DFT results

Task: estimate the r2SCAN+rVV10 result for Sn4BaTe5 in Immm, No. 71.
Answer: occupied Te 5s band center relative to the valence band maximum -11.19 eV, tellurium 5p occupation number per atom 4.6 and occupied Te 5p band center relative to the valence band maximum -2.56 eV

Task: estimate the r2SCAN result for CaGe3 in R-3m, No. 166.
Answer: unscreened plasma energy of the conduction electrons 5.54 eV, lowest principal unscreened plasma frequency 4.10 eV, lowest plasmon energy ħω_pl 14.92 eV, LSPR quality factor −ε′/ε″ (λ = 633 nm) 0.79, solar absorptivity of the opaque material 27 % and visible light transmission (VLT) through a 10 nm film 20 %